Calculated properties

crystal; space group; system; functional; remark; result
GeSi2(11-20) surface; P-3m1, #164; 5.8 Å thick hydrogen-passivated film; SCAN; -; electron affinity 3.26 eV
W4S5Se3; P3m1, #156; neutral v_Se (site 3 of 3), calculated in a cell of 36 atoms; optB88-vdW; -; "theoretical widest gap near the Fermi level 0.739 eV; theoretical gap between filled and empty levels 0.739 eV"
Mg3As2 (magnesium arsenide); P42/nmc, #137; neutral v_As (site 1 of 3), calculated in a cell of 40 atoms; PBEsol; doubtful: the moment doesn't fit the electron count, so bands are partly filled on this k-mesh; "net spin moment of the cell 0.818 μB; largest spin moment on one atom 0.028 μB"
BN; P-6m2; C substituting for N (site 1 of 2), 1 in 24; r2SCAN+rVV10; -; "lattice constant a 2.509 Å; lattice constant c 6.499 Å; mean distance from the doped site to its 3 nearest neighbours 1.509 Å; change in volume per atom 0.548 %"